Task: estimate the HSE06 hybrid DFT result for Mg$_2$La$_2$Ag$_3$AuIn$_2$ (space group C2) (on the lattice of Mg2La2Ag3AuAl2).
Answer: calculated bandgap energy 0.00 eV

Q: What does PBEsol+SOC give for CrFe$_2$I$_6$ (space group C2/m)?
A: The calculated bandgap energy is 0.00 eV.

Task: estimate the HSE06+D3 result for Sr$_2$SI$_2$ (space group P$\bar{3}$m1).
Answer: calculated bandgap energy 3.94 eV

Task: estimate the GW (G0W0 from PBE) result for trigonal RbScGeCl6 (space group P312) (-0.75% (10-10) biaxial strain).
Answer: calculated bandgap energy 5.79 eV

Q: What does HSE06 hybrid DFT give for ordered In$_{0.6}$Ga$_{0.2}$Al$_{0.2}$N (space group R3m) (-1.5% biaxial strain in the (10-10) plane)?
A: The calculated bandgap energy is 1.34 eV.

Q: What does HISS+SOC give for Sn3Si5GeC3 (space group Cm) (+3% biaxial strain in the (001) plane)?
A: The calculated bandgap energy is 0.47 eV.

Q: What does HSE03 give for Rh2AgIn (space group P4/mmm)?
A: The calculated bandgap energy is 0.00 eV.

Q: What does CAM-B3LYP give for K$_2$NaH$_3$F$_6$ (space group C2/m)?
A: The calculated bandgap energy is 11.83 eV.

Task: estimate the HSE03 result for Y$_2$Pt$_2$Zn (space group Immm).
Answer: calculated bandgap energy 0.00 eV

Q: What does WC give for NaInS2 (space group P3m1)?
A: The calculated bandgap energy is 1.74 eV.
Measurements on NaInS2 (R-3m) find a band gap of 2.3 eV.

Q: What does r2SCAN+D3(BJ)-ATM give for ordered MgSn$_{0.5}$Ge$_{0.5}$N$_2$ (space group Pmn2$_1$) (-0.5% uniaxial strain along [100])?
A: The calculated bandgap energy is 1.95 eV.

Q: What does r2SCANh give for ZnHfO$_3$ (space group R3c)?
A: The calculated bandgap energy is 5.16 eV.